1. NbCu2TlS4 [No. 40], gap: HSE06, wavelength: 470, thickness: 500: an independent-particle absorption spectrum (r2SCAN+rVV10, shifted to HSE06's gap) calculated offset of the absorption edge above E_g 0.29 eV, 470 nm refractive index 3.26, double refraction for 470 nm light 0.257
2. CoMg2H5 [No. 107], gap: HSE06, wavelength: 589, thickness: 500: an independent-particle absorption spectrum (r2SCAN, shifted to HSE06's gap) calculated offset of the absorption edge above E_g 1.62 eV, spread of the absorption onset energy E_onset between polarisations 0.07 eV, optical absorption coefficient α at 589 nm 0.00 per μm, theoretical maximum solar cell efficiency for a film 500 nm thick 2.8 %, 589 nm refractive index 2.67, double refraction for 589 nm light 0.494
3. Cr12BeGeO21 [No. 146], gap: own, wavelength: 589, thickness: 500: r2SCAN+U calculated offset of the absorption edge above E_g 0.24 eV, calculated Kane energy E_P of the lowest direct interband transition 0.02 eV, 589 nm refractive index 2.52, double refraction for 589 nm light 0.047
4. RbBF4 [No. 141], gap: HSE06, wavelength: 280, thickness: 500: an independent-particle absorption spectrum (r2SCAN, shifted to HSE06's gap) calculated offset of the absorption edge above E_g 0.79 eV, spread of the absorption onset energy E_onset between polarisations 0.05 eV, optical absorption coefficient α at 280 nm 0.00 per μm, theoretical maximum solar cell efficiency for a film 500 nm thick 0.0 %, 280 nm refractive index 1.38, double refraction for 280 nm light 0.000; vs measured: RbBF4 (Pnma): refractive index 1.333 (at 589 nm)
5. GePO2F5 [No. 5], gap: HSE06, wavelength: 589, thickness: 500: an independent-particle absorption spectrum (r2SCAN, shifted to HSE06's gap) calculated offset of the absorption edge above E_g 0.19 eV, spread of the absorption onset energy E_onset between polarisations 0.67 eV, optical absorption coefficient α at 589 nm 0.00 per μm, theoretical maximum solar cell efficiency for a film 500 nm thick 0.0 %, 589 nm refractive index 1.42, double refraction for 589 nm light 0.037
6. CdSnSeBr2 [Cmcm], gap: G0W0, wavelength: 589, thickness: 500: an independent-particle absorption spectrum (r2SCAN+rVV10, shifted to G0W0's gap) calculated offset of the absorption edge above E_g 0.18 eV, spread of the absorption onset energy E_onset between polarisations 0.14 eV, optical absorption coefficient α at 589 nm 0.00 per μm, theoretical maximum solar cell efficiency for a film 500 nm thick 1.4 %, 589 nm refractive index 2.54, double refraction for 589 nm light 0.091
7. GaMg2BiS5 [No. 156], gap: HSE06, wavelength: 500, thickness: 500: an independent-particle absorption spectrum (r2SCAN, shifted to HSE06's gap) calculated offset of the absorption edge above E_g 0.44 eV, 500 nm refractive index 2.89, double refraction for 500 nm light 0.046
8. SbBr4Cl [No. 2], gap: HSE06, wavelength: 589, thickness: 500: an independent-particle absorption spectrum (r2SCAN+D4, shifted to HSE06's gap) calculated offset of the absorption edge above E_g 0.09 eV, 589 nm refractive index 2.86, double refraction for 589 nm light 1.048
9. AuCuCs2Se6 [No. 5], gap: HSE06, wavelength: 589, thickness: 500: an independent-particle absorption spectrum (r2SCAN+rVV10, shifted to HSE06's gap) calculated offset of the absorption edge above E_g 0.27 eV, spread of the absorption onset energy E_onset between polarisations 0.25 eV, optical absorption coefficient α at 589 nm 12.77 per μm, theoretical maximum solar cell efficiency for a film 500 nm thick 23.8 %, 589 nm refractive index 3.33, double refraction for 589 nm light 1.278
10. FeNaO2 [No. 227], gap: own, wavelength: 589, thickness: 500: r2SCAN+U calculated offset of the absorption edge above E_g 0.22 eV, calculated Kane energy E_P of the lowest direct interband transition 0.00 eV, 589 nm refractive index 2.39, double refraction for 589 nm light 0.075
11. ZrSrSe2S [No. 62], gap: HSE06, wavelength: 589, thickness: 500: an independent-particle absorption spectrum (r2SCAN+rVV10, shifted to HSE06's gap) calculated offset of the absorption edge above E_g 0.79 eV, spread of the absorption onset energy E_onset between polarisations 0.18 eV, optical absorption coefficient α at 589 nm 2.39 per μm, theoretical maximum solar cell efficiency for a film 500 nm thick 15.5 %, 589 nm refractive index 3.27, double refraction for 589 nm light 0.405
12. monoclinic WZnSr2O6, gap: HSE06, wavelength: 589, thickness: 500: an independent-particle absorption spectrum (r2SCAN, shifted to HSE06's gap) calculated offset of the absorption edge above E_g 0.20 eV, spread of the absorption onset energy E_onset between polarisations 0.07 eV, optical absorption coefficient α at 589 nm 0.00 per μm, theoretical maximum solar cell efficiency for a film 500 nm thick 0.0 %, 589 nm refractive index 2.14, double refraction for 589 nm light 0.008
13. Mn5Sr5O13 [No. 83], gap: own, wavelength: 589, thickness: 500: r2SCAN+U calculated offset of the absorption edge above E_g 0.04 eV, calculated Kane energy E_P of the lowest direct interband transition 0.28 eV, 589 nm refractive index 2.30, double refraction for 589 nm light 1.024
14. LiTl2AgTe2 [P-4m2], gap: HSE06, wavelength: 589, thickness: 500: an independent-particle absorption spectrum (r2SCAN+rVV10, shifted to HSE06's gap) calculated offset of the absorption edge above E_g 0.85 eV, spread of the absorption onset energy E_onset between polarisations 0.00 eV, optical absorption coefficient α at 589 nm 13.37 per μm, theoretical maximum solar cell efficiency for a film 500 nm thick 11.4 %, 589 nm refractive index 4.40, double refraction for 589 nm light 0.311
15. thortveitite-type In2Si2O7, gap: HSE06, wavelength: 589, thickness: 500: an independent-particle absorption spectrum (r2SCAN, shifted to HSE06's gap) calculated offset of the absorption edge above E_g 0.21 eV, spread of the absorption onset energy E_onset between polarisations 0.75 eV, optical absorption coefficient α at 589 nm 0.00 per μm, theoretical maximum solar cell efficiency for a film 500 nm thick 0.0 %, 589 nm refractive index 1.76, double refraction for 589 nm light 0.069
16. VFe3O6 [No. 146], gap: HSE06, wavelength: 589, thickness: 500: an independent-particle absorption spectrum (r2SCAN+U, shifted to HSE06's gap) calculated offset of the absorption edge above E_g 0.07 eV, spread of the absorption onset energy E_onset between polarisations 0.00 eV, optical absorption coefficient α at 589 nm 0.00 per μm, theoretical maximum solar cell efficiency for a film 500 nm thick 19.2 %, 589 nm refractive index 2.97, double refraction for 589 nm light 0.106